Formula & Symmetry & System & Functional & e²qQ/h of ²⁷Al [MHz] & η_Q & ∫(ρ↑ − ρ↓) dV over the atom's Voronoi cell [electrons] & Atomic s spin population ρ_s (PAW sphere) [electrons] & Atomic d spin population ρ_d (PAW sphere) [electrons] \\
\hline
wurtzite aluminum nitride & P6_3mc & substitutional Mn impurity at the Al site, charge 0, spin 2, about C3v symmetry, nucleus: Al with 4 N at 1.89 to 1.90 Å, 3.06 Å from the atom with the most spin, mean of 3 alike & HSE06 & 1.75 & 0.50 & 0.003 & 0.001 & 0.001 \\